Calculated properties

formula & space group & system & method & nearest-neighbour S–O distance, charge state +6 [angstrom] & magnitude of the S displacement from its lattice site for defect charge +6 [angstrom] & nearest-neighbour S–O distance, charge state +4 [angstrom] & magnitude of the S displacement from its lattice site for defect charge +4 [angstrom] & nearest-neighbour S–O distance, charge state +2 [angstrom] & magnitude of the S displacement from its lattice site for defect charge +2 [angstrom] \\
\hline
Dy2O3 & Ia-3 & S on O's site & r²SCAN & 1.53 & 2.40 & 1.63 & 2.20 & 1.72 & 1.33 \\